DFT results

Crystal, Space group, Case, Theory, Remark, Result
Ga7AlP4As4, R3m, "neutral Al-on-As antisite (site 1 of 4), 48-atom cell", DFT (LDA), -, computed gap between the highest occupied and lowest unoccupied levels 0.000 eV
Ag2AsS3(010), "Imm2, #44", 17.1 Å film, DFT-r2SCAN, doubtful, surface energy per unit area 0.26 J m⁻²